Computed values

compound, symmetry, system, theory, result
ordered Mg0.25Zn0.75Se0.75Te0.25, Cm, -, HSE06, highest Γ-point phonon frequency of the simulation cell 300.7 cm⁻¹; mixing energy relative to Zn4Se3Te and Mg4Se3Te in the Cm structure 8.184 meV/atom
Ta2PtGa3, R-3m, fixed Ta2PtCu3 cell, WC, DOS near EF (about ±0.2 eV) 0.346 states/eV per atom
tetraarsenic pentasulfide (As4S5), P2_1, -, vdW-DF-C09, calculated minimum vertical band gap 1.745 eV
ordered Mg0.5Cd0.25Zn0.25Te0.5Se0.5, Pmm2, -, r2SCAN+D3(BJ)-ATM, conduction-band effective mass 0.17 m0